{"formula": "orthorhombic ZrTi2NbB8", "sg": "Cmmm", "xc": "PET-OMat-S (machine-learned potential)", "transverse elastic wave velocity in the polycrystal [km/s]": 6.424, "Debye temperature from elastic wave velocities [K]": 1002}
{"formula": "tetragonal CuSnO2", "sg": "P4mm", "case": "sheet, layer count 3", "xc": "LDA", "remark": "doubtful", "N(E) within ~0.2 eV of EF [states/eV per atom]": 0.415}
{"formula": "trigonal CdMnTe2", "sg": "P3m1", "case": "(11-20) face, 4.5 Å thick film", "xc": "GGA-PBEsol", "remark": "not the ground state", "conduction band minimum below the vacuum level [eV]": 4.20}
{"formula": "trigonal YScInN3", "sg": "P3m1", "xc": "BLYP", "effective mass of electrons [m₀]": 0.49}
{"formula": "tetragonal CaPbB4C4", "sg": "I422", "case": "neutral antisite calcium on the lead sublattice (Ca_{Pb}), 40-atom simulation cell, with respect to the elemental phases", "xc": "GGA-PBE", "defect formation energy [eV]": -3.71}
{"formula": "monoclinic KFeSe2", "sg": "C2/c", "xc": "GGA-PBE", "remark": "not the ground state", "minimum nearest-neighbour distance [Å]": 2.332}
{"formula": "CoPtGeSi", "sg": "Pmc21", "case": "(010) surface, 18.1 Å film", "xc": "GGA-PBE", "remark": "doubtful: it includes the strain energy of another functional's geometry", "surface energy γ [J/m²]": 1.66}
{"formula": "trigonal Ga4Se3S", "sg": "P3m1", "case": "zinc substitutional on gallium (Zn_{Ga}) (site 4 of 4), +2% biaxial strain in the (0001) plane, 1/16 doping", "xc": "PBE+D3(BJ)", "remark": "doubtful", "substitution energy E_sub [eV]": 0.66}